DFT results

## Fe$_{3}$Rh$_{4}$In [No. 229]
DFT-r2SCAN results
shear modulus G: 84 GPa
elastic modulus: 220 GPa

## Ba$_{9}$B$_{60}$O$_{20}$ [No. 5]
DFT-r2SCAN results
shear modulus G: 133 GPa
elastic modulus: 310 GPa

## Ba$_{8}$Ta$_{7}$O$_{24}$ [No. 156]
DFT-r2SCAN results
shear modulus G: 62 GPa
elastic modulus: 160 GPa

## Ir$_{4}$O [No. 221]
DFT-r2SCAN results
shear modulus G: 39 GPa
elastic modulus: 113 GPa

## Ni$_{2}$Pd$_{9}$AgTe$_{2}$ [No. 123]
DFT-r2SCAN results
shear modulus G: 44 GPa
elastic modulus: 119 GPa

## MgIn2S4 [Imma]
DFT-r2SCAN results
shear modulus G: 29 GPa
elastic modulus: 78 GPa

## Zr$_{4}$TaWTc$_{4}$C$_{5}$ [No. 59]
DFT-r2SCAN results
shear modulus G: 157.4 GPa
elastic modulus: 395 GPa

## L12 ScRh$_{3}$
DFT-r2SCAN results
shear modulus G: 92 GPa
elastic modulus: 240 GPa

## HfSe [No. 194]
r²SCAN+rVV10 results
shear modulus G: 81 GPa
elastic modulus: 200 GPa

## FePd$_{2}$Ge$_{3}$ [No. 62]
DFT-PBEsol results
shear modulus G: 67 GPa
elastic modulus: 176 GPa

## FeAlRh$_{2}$O$_{6}$ [No. 51]
r²SCAN+U results
shear modulus G: 105 GPa
elastic modulus: 273 GPa

## Al$_{3}$SbAs$_{2}$ [No. 44]
r²SCAN+rVV10 results
shear modulus G: 40 GPa
elastic modulus: 100 GPa

## GdIBr [No. 186]
r²SCAN+rVV10 results
shear modulus G: 13 GPa
elastic modulus: 33 GPa

## Ta2ReMn [Fm-3m]
DFT-r2SCAN results
shear modulus G: 138 GPa
elastic modulus: 354 GPa

## LiGeTe$_{2}$ [No. 166]
r²SCAN+rVV10 results
shear modulus G: 26 GPa
elastic modulus: 64 GPa

## Sc$_{9}$Ti$_{16}$N$_{30}$ [No. 12]
DFT-r2SCAN results
shear modulus G: 140 GPa
elastic modulus: 337 GPa